First-principles data

Compound  Case  Functional  Remark  Result
Bi-doped Si$_3$Ge (P-4m2, 2.08% of Si sites substituted, 7.5×10²⁰ cm⁻³)  ordered alloy, periodic array of neutral dopants, site beside 2 Si and 2 Ge, at the undoped r2SCAN lattice, site symmetry mm2, no spin-orbit coupling  LAK on r²SCAN geometries  the same calculation in HSE06 missed its lab check; another form is close in energy, and other methods may prefer it  c-axis optical effective mass of the undoped host at the same electron density in the rigid-band approximation 0.439 m_0; Drude effective mass transverse to the c axis of the dopant-free host with the same number of electrons in rigid bands 0.465 m_0
reaction HCOOH* → HCO* + OH* on Ru(0001) precovered with 1.3 (EtCp) per nm²  1.59 nm² cell  harmonic transition-state theory on optB88-vdW//rev-vdW-DF2  the same calculation in rev-vdW-DF2 missed its lab check on clean surfaces' barriers; an adsorbed state may be short-lived  log10(k$_{rev}$/s⁻¹) at 300 °C, per site at unit coverages 5.2